At the r2SCAN level, SrLa2Be2P4ON10 (P4bm) shows a mass per unit volume of 4.77 g/cm^3 and a cohesive energy (E_coh) of 5.44 eV atom⁻¹.

According to r2SCAN+rVV10, the InSn2Br5(110) surface (I4/mcm) has a surface energy of 0.25 J m⁻².

At the HSEsol level, CsHgScSe3 (P2_1/m) shows a theoretical lowest direct bandgap of 1.95 eV, a theoretical Eg^SOC of 1.84 eV, a mass per unit volume of 5.75 g/cm^3 and an energy relative to competing phases of 40 meV/atom.

According to r2SCAN, for the best-conducting or the mean polarisation, Li4MgZn12Al12 (I-43m) (remark: above a zero of ε1 at 0.73 eV that is too damped to count) has a lowest plasmon energy for the electric field along the most conductive direction or averaged over directions of 13.84 eV.

According to DD-r2SCANH with spin-orbit coupling, Ga4Si2As2TeSe3 (P3m1) has an Eg^dir − Eg (DD-r2SCANH) of 0.27 eV.

According to r2SCAN, Ru4ZnSi3 (P4/nbm) (nonmagnetic calculation) has a ΔHf of -0.55 eV atom⁻¹.

According to r2SCAN, the Sn3Ge5Si2O20(010) surface (P2) has a surface energy of 1.34 J m⁻².

According to r2SCAN, ordered In0.8Ga0.2N (Cmc2_1) has a ΔHf of -0.19 eV atom⁻¹.

According to r2SCAN, coesite (silica) (C2/c) has an ε_inf of 2.54, a lowest Γ-point optical vibrational wavenumber of 80 cm-1 and a highest Γ-point phonon frequency including LO–TO splitting of 1264 cm-1. Measurements on SiO2 (amorphous) find an electronic permittivity of 2.13 (293 K, square of refractive index).

According to r2SCAN, Sn2S3 (tin sesquisulfide) (R-3m) has a minimum plasma energy over polarizations of 2.16 eV, a second-highest principal plasma energy divided by the highest of 1, a solar absorptance αs (flat surface) of 61 %, a plasmonic FOM (−Re ε/Im ε) at 1550 nm of 0.19, a spectral reflectance at 1550 nm of 59 % and a reflectance contrast between polarisations at 1550 nm of 26 points.

According to PBEsol, Y4NiRh2Pd (R-3m) has a mass per unit volume of 7.73 g/cm^3, an energy relative to competing phases of 26 meV/atom and an electronic DOS g(EF) of 0.56 per eV per atom.

At the HSE06 level, CaLa(O2)2F (Cm) shows a frequency of the highest optical mode at Γ calculated with the HSE06 hybrid functional, neglecting LO–TO splitting of 998 cm-1, a Raman scattering efficiency of the strongest peak above 50 cm⁻¹ (HSE06) of 79.1 10⁻⁹ per cm and steradian, a HSE06 Raman efficiency summed over all non-longitudinal modes above 50 cm⁻¹ of 259.4 10⁻⁹ per cm and steradian and a HSE06 area fraction of the strongest peak in the Raman spectrum of 30 %.

According to r2SCAN+U, rock-salt beryllium oxide has a magnetic moment per atom of 0.00 Bohr magnetons per atom.

According to r2SCAN+U, BeAlCrO4 (Pnma) has a ΔHf of -2.96 eV atom⁻¹.

According to r2SCAN, MgTaN2 (P6_3/mmc) has a spectral width of the transparent region above the lowest plasmon frequency of 1.35 eV, a hyperbolic bandwidth of 0.12 eV, a C*ab of 5, a lightness index L* of 58, a CIELAB red–green component of -4 and a color coordinate b* of -3.

According to PBEsol, ScNbMoC3 (P3m1) has a modulus of rigidity of 188 GPa and a Young's modulus of 460 GPa.